DFT results

tetragonal Ga4CO4 (space group No. 82) was studied in DFT (LDA), where its CBM effective mass equals 0.25 m₀.
Within rVV10, InSiS3 (space group C2/m) is found to have a CBM effective mass of 0.52 m₀.
Within DFT (LDA), trigonal Cs3YNb2O8 (space group No. 164) is found to have a CBM effective mass of 0.90 m₀.
Within DFT (PBEsol), tetragonal ordered ZnS0.8Te0.2 (space group No. 82) is found to have a CBM effective mass of 0.14 m₀.